First-principles data

ZnMgSSe in P3m1, no. 156 / GGA-PBEsol / ΔE_f -1.00 eV per atom
NiCo5Fe6 in Pmmm, no. 47 / GGA-PBEsol / ΔE_f 0.00 eV per atom
TiSSe in P3m1, no. 156, two-dimensional structure, 1 layer thick / PET-OMAD-S (machine-learned potential) (remark: doubtful: it includes the strain energy of another functional's geometry) / ΔE_f -1.24 eV per atom
NaAuO2 (sodium aurate) in C2/m, no. 12 / GGA-PBE (remark: doubtful) / ΔE_f -0.72 eV per atom
Hg3Li in P6_3/mmc, no. 194 / MACE-MPA-0 (machine-learned potential) / ΔE_f -0.19 eV per atom; vs lab value: formation enthalpy -26.8 kcal/mol
Sn4S4Te3Se in P3m1, no. 156 / r2SCAN+D3(BJ) (remark: doubtful: it includes the strain energy of another functional's geometry) / ΔE_f -0.32 eV per atom
CdGeSe3 in R3m, no. 160 / r²SCAN (remark: doubtful: it includes the strain energy of another functional's geometry) / ΔE_f -0.19 eV per atom
Si3CGe2 in Imm2 / PET-MAD-S 1.6 (machine-learned potential) / ΔE_f 0.16 eV per atom
SiSn in P6_3/mmc, no. 194 / GGA-PBEsol / ΔE_f 0.33 eV per atom
CoFe in P21/m / GGA-PBEsol / ΔE_f 0.01 eV per atom
α-germanium(II) selenide, two-dimensional structure, 1 layer thick / LDA (remark: doubtful: it includes the strain energy of another functional's geometry) / ΔE_f -0.09 eV per atom
AlGaP2 in R3m, no. 160 / PW91 (remark: doubtful: it includes the strain energy of another functional's geometry) / ΔE_f -0.55 eV per atom
ZrTiSe4 in P2/m, sheet, 1 layer / MACE-MPA-0 (machine-learned potential) (remark: doubtful: it includes the strain energy of another functional's geometry) / ΔE_f -1.20 eV per atom
SnSiGe2 in Cm, no. 8 / GGA-PBEsol / ΔE_f 0.06 eV per atom
Ir6YLuBC3 in P-6m2, no. 187 / GGA-PBE / ΔE_f -0.08 eV per atom
Mg3P2 in P-3m1 / PBE+D3 (remark: doubtful: it includes the strain energy of another functional's geometry) / ΔE_f -0.71 eV per atom; vs lab value: Mg3P2 (Ia-3): formation enthalpy -464 kJ/mol (298 K)
NbZr2AlO8 in I-4, no. 82 / r²SCAN / ΔE_f -3.44 eV per atom
Cd5Mg3S8 in Pm, no. 6 / PET-OMAD-S+D3(BJ) (machine-learned potential) / ΔE_f -0.98 eV per atom
GaScO3 in C2/m, no. 12 / GGA-PBE / ΔE_f -2.71 eV per atom
HfSrTe6 in Amm2, no. 38 / SevenNet-0 (machine-learned potential) (remark: doubtful: it includes the strain energy of another functional's geometry) / ΔE_f -0.68 eV per atom
In5GaBAlP8 in Pm / GGA-PBEsol / ΔE_f -0.16 eV per atom
In4PN3 in P-43m / PET-MAD-S 1.6 (machine-learned potential) / ΔE_f -0.06 eV per atom
AlSe in C2/m / PBEsol+D3(BJ) (remark: doubtful: it includes the strain energy of another functional's geometry) / ΔE_f -0.52 eV per atom
InSb7 in Im-3m, no. 229 / PET-OMAD-S (machine-learned potential) / ΔE_f 0.15 eV per atom